First-principles data

Calculations on hexagonal Cu2SnO5 (P6_3/mmc, No. 194) with r2SCAN+rVV10 yield a volume of 11.2 Å³/atom. With r²SCAN, we obtain for orthorhombic CsNa2YBi2 (Pmc2_1, No. 26) an energy of formation of -0.64 eV/atom. Calculations on tetragonal La2ZnNiS5 (I4/mmm, No. 139) with r2SCAN+rVV10 yield a volume of 19.7 Å³/atom. With r²SCAN, we obtain for BaTaAg (Cmmm) a density of 7.61 g/cm³, an energy above competing phases of 80 meV/atom, a cohesive energy of 4.39 eV/atom and a states at Fermi level of 0.87 per eV per atom. Calculations on monoclinic Li4ZrO3(O2) (C2/m, No. 12) (start: r²SCAN) with GW (G0W0 from r2SCAN) yield a calculated band gap of 6.06 eV. With GGA-PBEsol, we obtain for orthorhombic Hf5Nb3 (Pmma, No. 51) a net moment of 0.00 μB/atom. With r2SCAN+U fit to orders, we obtain for tetragonal Mn4VO10 (P4_2/mnm, No. 136) (transition: Néel) a Curie-Weiss temperature by the fit to orders of -13 K. Calculations on orthorhombic ordered Hf0.5Ti0.5Mn2 (Cmc2_1, No. 36) with r²SCAN yield an energy of formation of -0.14 eV/atom. Calculations on hexagonal LuZrMnB6 (P6mm, No. 183) with r²SCAN yield an energy of formation of -0.71 eV/atom. With r2SCAN+rVV10, we obtain for defect stannite zinc selenogallate (I-42m, No. 121) an energy of formation of -0.75 eV/atom. With r²SCAN, we obtain for triclinic AgZn5C3 (P1, No. 1) a volume of 13.4 Å³/atom. When AlN (P63mc) is measured, the electronic permittivity is 4.6. Calculations on rhombohedral aluminium nitride (AlN) (R-3m, No. 166) with r²SCAN yield an electronic permittivity by r2SCAN of 20.06.